[Boltzmann equation in PET-MAD, on a structure that the potential relaxed and DFT didn't] sodium aurate (C2/m), temperature: 300: share of the lattice thermal conductivity that is tunnelling between modes at 300 K by the Boltzmann equation in a learned potential = 1.17 %, share of the heat-carrying phonons' scattering that is by four-phonon collisions at 300 K by the Boltzmann equation in a learned potential = 10.9 %, free path beyond which half of the heat is carried at 300 K by the Boltzmann equation in a learned potential = 34.8 nm, lattice thermal conductivity along a at 300 K by the Boltzmann equation in a learned potential = 3.25 W/(m K), lattice thermal conductivity along b at 300 K by the Boltzmann equation in a learned potential = 37.98 W/(m K), lattice thermal conductivity along c at 300 K by the Boltzmann equation in a learned potential = 5.18 W/(m K)
[Boltzmann equation in PET-MAD, on a structure that the potential relaxed and DFT didn't] silver aluminate (R3̄m), temperature: 300: share of the lattice thermal conductivity that is tunnelling between modes at 300 K by the Boltzmann equation in a learned potential = 0.35 %, share of the heat-carrying phonons' scattering that is by four-phonon collisions at 300 K by the Boltzmann equation in a learned potential = 10.3 %, free path beyond which half of the heat is carried at 300 K by the Boltzmann equation in a learned potential = 47.9 nm, lattice thermal conductivity along a at 300 K by the Boltzmann equation in a learned potential = 47.65 W/(m K), lattice thermal conductivity along b at 300 K by the Boltzmann equation in a learned potential = 47.65 W/(m K), lattice thermal conductivity along c at 300 K by the Boltzmann equation in a learned potential = 39.41 W/(m K)
[Boltzmann equation in PET-MAD, on a structure that the potential relaxed and DFT didn't] cadmium gold oxide (CdAu₂O₄) (I4₁/a), temperature: 300, grain: 50: share of the lattice thermal conductivity that is tunnelling between modes at 300 K by the Boltzmann equation in a learned potential = 3.99 %, share of the heat-carrying phonons' scattering that is by four-phonon collisions at 300 K by the Boltzmann equation in a learned potential = 12.3 %, free path beyond which half of the heat is carried at 300 K by the Boltzmann equation in a learned potential = 28.6 nm, lattice thermal conductivity along a at 300 K by the Boltzmann equation in a learned potential = 6.85 W/(m K), lattice thermal conductivity along b at 300 K by the Boltzmann equation in a learned potential = 6.85 W/(m K), lattice thermal conductivity along c at 300 K by the Boltzmann equation in a learned potential = 5.96 W/(m K)
[Boltzmann equation in PET-MAD, on a structure that the potential relaxed and DFT didn't] Ca₂MgC₃O₉ (Cc), temperature: 300: share of the lattice thermal conductivity that is tunnelling between modes at 300 K by the Boltzmann equation in a learned potential = 51.00 %, share of the heat-carrying phonons' scattering that is by four-phonon collisions at 300 K by the Boltzmann equation in a learned potential = 23.0 %, free path beyond which half of the heat is carried at 300 K by the Boltzmann equation in a learned potential = 6.9 nm, lattice thermal conductivity along a at 300 K by the Boltzmann equation in a learned potential = 1.10 W/(m K), lattice thermal conductivity along b at 300 K by the Boltzmann equation in a learned potential = 1.09 W/(m K), lattice thermal conductivity along c at 300 K by the Boltzmann equation in a learned potential = 1.33 W/(m K)
[Boltzmann equation in PET-MAD, on a structure that the potential relaxed and DFT didn't] potassium gold aluminum selenide (KAuAl₂Se₄) (I4₁/acd), temperature: 300: share of the lattice thermal conductivity that is tunnelling between modes at 300 K by the Boltzmann equation in a learned potential = 35.44 %, share of the heat-carrying phonons' scattering that is by four-phonon collisions at 300 K by the Boltzmann equation in a learned potential = 10.1 %, free path beyond which half of the heat is carried at 300 K by the Boltzmann equation in a learned potential = 29.3 nm, lattice thermal conductivity along a at 300 K by the Boltzmann equation in a learned potential = 0.56 W/(m K), lattice thermal conductivity along b at 300 K by the Boltzmann equation in a learned potential = 0.56 W/(m K), lattice thermal conductivity along c at 300 K by the Boltzmann equation in a learned potential = 0.80 W/(m K)
[Boltzmann equation in PET-MAD, on a structure that the potential relaxed and DFT didn't] AgCuInGaTe₂Se₂ (C2), temperature: 300: share of the lattice thermal conductivity that is tunnelling between modes at 300 K by the Boltzmann equation in a learned potential = 3.17 %, share of the heat-carrying phonons' scattering that is by four-phonon collisions at 300 K by the Boltzmann equation in a learned potential = 16.8 %, free path beyond which half of the heat is carried at 300 K by the Boltzmann equation in a learned potential = 93.1 nm, lattice thermal conductivity along a at 300 K by the Boltzmann equation in a learned potential = 2.45 W/(m K), lattice thermal conductivity along b at 300 K by the Boltzmann equation in a learned potential = 2.29 W/(m K), lattice thermal conductivity along c at 300 K by the Boltzmann equation in a learned potential = 2.61 W/(m K)
[Boltzmann equation in PET-MAD, on a structure that the potential relaxed and DFT didn't] RuBeGe (I4mm), temperature: 300: share of the lattice thermal conductivity that is tunnelling between modes at 300 K by the Boltzmann equation in a learned potential = 0.29 %, share of the heat-carrying phonons' scattering that is by four-phonon collisions at 300 K by the Boltzmann equation in a learned potential = 8.2 %, free path beyond which half of the heat is carried at 300 K by the Boltzmann equation in a learned potential = 36.2 nm, lattice thermal conductivity along a at 300 K by the Boltzmann equation in a learned potential = 17.18 W/(m K), lattice thermal conductivity along b at 300 K by the Boltzmann equation in a learned potential = 17.18 W/(m K), lattice thermal conductivity along c at 300 K by the Boltzmann equation in a learned potential = 20.80 W/(m K)
[Boltzmann equation in PET-MAD, on a structure that the potential relaxed and DFT didn't] aluminum nitride (F4̄3m), temperature: 300, grain: 20: share of the lattice thermal conductivity that is tunnelling between modes at 300 K by the Boltzmann equation in a learned potential = 0.64 %, share of the heat-carrying phonons' scattering that is by four-phonon collisions at 300 K by the Boltzmann equation in a learned potential = 2.3 %, free path beyond which half of the heat is carried at 300 K by the Boltzmann equation in a learned potential = 151.8 nm, lattice thermal conductivity along a at 300 K by the Boltzmann equation in a learned potential = 289.42 W/(m K), lattice thermal conductivity along b at 300 K by the Boltzmann equation in a learned potential = 289.42 W/(m K), lattice thermal conductivity along c at 300 K by the Boltzmann equation in a learned potential = 289.42 W/(m K); vs lab value: AlN (P63mc): thermal conductivity = 260 W/(m K) (ceramic, >99.8% purity); AlN (phase not stated): thermal conductivity = 180 W/(m K) (ceramic, sintered with 8% Y2O3, yttrium aluminate second phase)
[Boltzmann equation in PET-MAD, on a structure that the potential relaxed and DFT didn't] magnesium zinc oxide (Mg₃ZnO₄) (Pm3̄m), temperature: 300: share of the lattice thermal conductivity that is tunnelling between modes at 300 K by the Boltzmann equation in a learned potential = 3.49 %, share of the heat-carrying phonons' scattering that is by four-phonon collisions at 300 K by the Boltzmann equation in a learned potential = 7.6 %, free path beyond which half of the heat is carried at 300 K by the Boltzmann equation in a learned potential = 66.0 nm, lattice thermal conductivity along a at 300 K by the Boltzmann equation in a learned potential = 19.13 W/(m K), lattice thermal conductivity along b at 300 K by the Boltzmann equation in a learned potential = 19.13 W/(m K), lattice thermal conductivity along c at 300 K by the Boltzmann equation in a learned potential = 19.13 W/(m K)